Calculated properties

We ran DD-PBE0 on HSE06 geometries on a substitutional niobium dopant in diamond-cubic germanium (Fd-3m, no. 227) (at the measured lattice, charge -1, spin 1, about Td symmetry, nucleus: Ge with 4 Ge at 2.44 to 2.45 Å, 4.04 Å from the atom with the most spin, mean of 12 alike) (remark: the isotropic part lacks core polarization) and found that its isotropic component of the germanium-73 hyperfine tensor is -9.89 MHz and its uniaxial part (A∥ − A_iso)/2 of the Ge-73 hyperfine tensor is -0.26 MHz.